{"compound": "polar orthorhombic (Pca21) Hf0.25Zr0.75O2 with Si on 6.25% of the cation sites", "system": "stress-free, one quasi-random Zr23Hf7Si2O64 cell, lowest unconstrained path found for polarization reversal in 32 formula units", "method": "HSE06 on r²SCAN+rVV10 geometries", "remark": "a more distorted form of the stress-free polar phase is lower", "calculated band gap (at the transition state) [eV]": 5.55}
{"compound": "ZB Al₀.₇₅Sc₀.₂₅N containing 8.33% zinc and 8.33% hafnium (cation basis)", "system": "fully relaxed Al₂₈Sc₁₂Hf₄Zn₄N₄₈ supercell, one special quasi-random structure", "method": "r²SCAN+rVV10", "remark": "the same calculation in HSE06 missed its lab check", "calculated band gap (counting any defect levels) [eV]": 2.34}
{"compound": "perovskite-phase BaZrO₃ with 2 yttrium substituted for zirconium and 1 oxygen vacancy for every 8 formula units", "system": "most stable configuration found, fully relaxed cell, orthorhombic Pmm2", "method": "HSE06 on r²SCAN+rVV10 geometries", "remark": "not checked against measurements", "calculated band gap [eV]": 3.99}
{"compound": "wurtzite AlN with Ca on 16.7% of the cation sites and Zr on 16.7% of the cation sites", "system": "(0001) film at -1% biaxial strain, one quasi-random Al32Ca8Zr8N48 cell, uniform polarization reversal through the layered hexagonal structure", "method": "HSE06 on r²SCAN+rVV10 geometries", "calculated band gap (at the transition state) [eV]": 2.19}
{"compound": "polar orthorhombic (Pca21) ZrO₂ with Nd on 6.25% of the cation sites and compensating vacancies on 1.56% of the O sites", "system": "+2% biaxial strain relative to the polar phase's (111) plane, lowest-energy orientation for this phase, one Zr₃₀Nd₂O₆₃ SQS cell", "method": "HSE06 on r²SCAN+rVV10 geometries", "remark": "not checked against measurements; 4f levels left out", "calculated band gap (counting any defect levels) [eV]": 4.88}
{"compound": "antipolar Pbca-HfO₂ with 6.25% of the host cations replaced by lanthanum and 6.25% by tantalum", "system": "+2% biaxial strain relative to the polar phase's (001) plane, lowest-energy orientation for this phase, one Hf₂₈La₂Ta₂O₆₄ SQS cell", "method": "r²SCAN+rVV10", "remark": "not checked against measurements", "calculated band gap (counting any defect levels) [eV]": 3.95}
{"compound": "Mg/W co-substituted AlN in the layered hexagonal phase, kept flat, with cation-site fractions of 25% and 8.33%, respectively", "system": "fully relaxed Al₃₂Mg₁₂W₄N₄₈ supercell, one special quasi-random structure", "method": "DFT (PBEsol)", "remark": "the same calculation in HSE06 missed its lab check; a structure has almost no gap, so the k-mesh may be too coarse", "calculated band gap (counting any defect levels) [eV]": 0.00}
{"compound": "cation-deficient rocksalt Zn₀.₆₇Mg₀.₃₃O with 4.17% Al and 2.08% compensating vacancies on the cation sublattice", "system": "fully relaxed Zn₂₉Mg₁₆Al₂O₄₈ supercell, one special quasi-random structure", "method": "HSE06 on r²SCAN+rVV10 geometries", "remark": "this method missed its lab check", "calculated band gap (counting any defect levels) [eV]": 3.68}